Simulation summary

formula	space group	case	functional	result
Mg3Pd2Zn	Cmmm	-	r2SCAN	electronic density of states near the Fermi level (within about 0.2 eV) 0.311 states/eV per atom
Co2NiGa3	P4/mmm, tetragonal	under biaxial strain of -1% in the (001) plane	PBEsol	electronic density of states near the Fermi level (within about 0.2 eV) 0.494 states/eV per atom; elastic strain energy 0.606 meV atom⁻¹; avg. in-plane stress (+ = tension) -0.886 GPa